Simulation summary

Calculations on MoNF3 (space group P-1) with r2SCAN+rVV10 yield an average electron effective mass of 50.00 m_e.

Calculations on orthorhombic Ca3Ta2O8 (space group No. 64) with DFT (r2SCAN) yield a mean Bader atomic volume of calcium of 11.9 Å³, a mean Bader atomic volume of tantalum of 11.8 Å³ and a mean Bader atomic volume of oxygen of 17.3 Å³.

Calculations on orthorhombic LaRu2B6 (space group No. 71) with DFT (r2SCAN) yield an electric field gradient Vzz at La of 7.35 ×10²¹ V/m², a La quadrupolar asymmetry parameter ηQ of 0.85, an absolute value of eQV_zz/h at the lanthanum nucleus of 36.6 MHz, a max. NQR freq. (La) of 7.24 MHz, an electric field gradient Vzz at Ru of -3.88 ×10²¹ V/m² and a Ru quadrupolar asymmetry parameter ηQ of 0.89.

Calculations on tetragonal ZrPt2Au (space group No. 119) with DFT (r2SCAN) yield a mean net atomic charge of Zr from Bader analysis of 1.92 e, a mean net atomic charge of Pt from Bader analysis of -0.72 e and a mean net atomic charge of Au from Bader analysis of -0.49 e.

With DFT (r2SCAN), we obtain for MoMn2 (space group Fd-3m) an unscreened free-carrier plasma energy ħω_p of 2.24 eV, a first (lowest) plasmon energy of 9.65 eV, a fraction of incident sunlight absorbed by an opaque specimen of 39 %, a light transmittance τv of a 10 nm layer of 14 % and a mean imaginary dielectric constant ε₂ due to interband transitions at wavelengths of 800 to 2500 nm of 49.

With r2SCAN + SOC, we obtain for cubic AuAsF6 (space group No. 216) a spin-splitting energy ΔE (VB) of 3 meV and a spin splitting ΔCB of 0.00 meV.

Calculations on orthorhombic BaSrSnO4 (space group No. 63) with r2SCAN shifted to the HSE06 gap yield a refractive index along the a axis at 589 nm of 1.92, a refractive index at 589 nm for light polarized along b of 1.96 and a refractive index along the c axis at 589 nm of 1.92.

With DFT (r2SCAN), we obtain for cubic Ce2Ni21B6 (space group No. 225) a mean Bader atomic volume of cerium of 16.1 Å³, a mean Bader atomic volume of nickel of 10.5 Å³ and a mean Bader atomic volume of boron of 7.5 Å³.

Calculations on cubic PdGa2 (space group No. 225) with DFT (r2SCAN) yield a lightness (L*) of 84, an a* (CIELAB colour) of 7, a b* value of 15 and a metric chroma C*ab of 16.

With DFT (r2SCAN), we obtain for monoclinic FeIr5 (space group No. 10) (remark: metallic, and in good metals electrons carry most of the heat) a Pugh ratio (K/G) of 1.71, a longitudinal acoustic velocity of 5.40 km s⁻¹, a vt of 3.09 km s⁻¹, an average sound velocity of 3.44 km s⁻¹, a Debye characteristic temperature of 425 K and a minimum lattice thermal conductivity κ_min of 1.1 W/m·K.

With DFT (r2SCAN), we obtain for cubic Sc4Pt7Ga6 (space group No. 229) a spectral reflectance R(λ) at 450 nm of 46 %, a spectral reflectance R(λ) at 550 nm of 49 %, a spectral reflectance R(λ) at 633 nm of 52 % and a spectral reflectance R(λ) at 650 nm of 54 %.

Calculations on tetragonal NbZnAl2 (space group No. 123) with DFT (r2SCAN) yield a volume-normalized absorption cross section of a small nanosphere in water (400–700 nm) of 16 μm²/μm³ and a volume-normalized absorption cross section of a small nanosphere in water (700–1350 nm) of 7.3 μm²/μm³.

With DFT (r2SCAN), we obtain for tetragonal La2NiIn8 (space group No. 123) a La-5d N(EF) per eV per La atom of 0.54, a La-4f N(EF) per eV per La atom of 0.13, a Ni-3d N(EF) per eV per Ni atom of 0.50, an In-5s N(EF) per eV per In atom of 0.070 and an In-5p N(EF) per eV per In atom of 0.27.

With DFT (r2SCAN), we obtain for orthorhombic Np2O(PO4)2 (space group No. 64) a magnetic moment per atom of 0.5 μB/atom.

Calculations on tetragonal ScV4Ru5 (space group No. 123) with DFT (r2SCAN) (remark: metallic, and in good metals electrons carry most of the heat) yield a Pugh ratio (K/G) of 2.32, a longitudinal acoustic velocity of 6.27 km s⁻¹, a vt of 3.28 km s⁻¹, an average sound velocity of 3.67 km s⁻¹, a Debye characteristic temperature of 454 K and a minimum lattice thermal conductivity κ_min of 1.2 W/m·K.

With DFT (r2SCAN), we obtain for Ti3MoC4 (space group R-3m) a maximum ρλ over the transport axes of 18.7 ×10⁻¹⁶ Ω m².